First-principles data

[PBE] anti-CdI2-type Ti2O, (11-20) slab, 7.4-Å-thick slab: surface energy γ = 2.14 J/m^2
[RPBE] InGaAsSb (R3m), (11-20) slab, 8.8-Å-thick slab (remark: doubtful: it includes the strain energy of another functional's geometry): surface energy γ = 0.19 J/m^2
[EAM (force field)] ZrTi (P-3m1), (10-10) slab, 7.9-Å-thick slab: surface energy γ = 1.32 J/m^2
[PBEsol] rock-salt ZrN (Fm-3m), (001) surface, 11.4 Å film: surface energy γ = 1.61 J/m^2
[PBE] tetragonal rutile VO2, (100) slab, 6.9-Å-thick slab: surface energy γ = 0.52 J/m^2
[LDA] Ni3Sn (Pmmn), (100) slab, 4.2-Å-thick slab (remark: doubtful: it includes the strain energy of another functional's geometry): surface energy γ = 2.00 J/m^2
[PBEsol+D3(BJ)] rutile GeO2 (P42/mnm), (110) surface, 12.5 Å film (remark: doubtful: it includes the strain energy of another functional's geometry): surface energy γ = 1.35 J/m^2
[MACE-MPA-0 (machine-learned potential)] rutile-type RuO2, (100) slab, 11.2-Å-thick slab: surface energy γ = 1.31 J/m^2